Computed values

* Ca2 Co1 O4 in #14: r2SCAN+U volume 13.1 Å³/atom
* Ga1 Ti2 Zr1 in #10: DFT (r2SCAN) volume 18.0 Å³/atom
* Mn1 Mo1 Pt6 in #123: DFT (r2SCAN) volume 15.2 Å³/atom
* Cs1 I3 Li2 in #63: r2SCAN+rVV10 volume 37.6 Å³/atom
* As1 Co1 O4 Rb1 in #148: r2SCAN+U volume 15.8 Å³/atom
* Cu1 O8 Sr1 W2 in #2: r2SCAN+U volume 13.6 Å³/atom
* Cl6 Ge1 Pb2 in #14: r2SCAN+rVV10 volume 26.0 Å³/atom
* F9 Na2 Pu1 Rb3 in #164: r2SCAN+U volume 17.9 Å³/atom